Computed values

* VGe₂Sb [R3m]: GGA-PBEsol cell volume per atom 19.2 Å³/atom
* W₂MoReTe₈ [Pm]: rev-vdW-DF2 ΔH_f -0.07 eV atom⁻¹
* Pb₂BiAsO₆ [P4/mmm]: GGA-PBEsol N(E_F) 0.183 states/eV per atom
* MgSnS₂, 2D sheet: HSE06@PBE calculated band gap 2.24 eV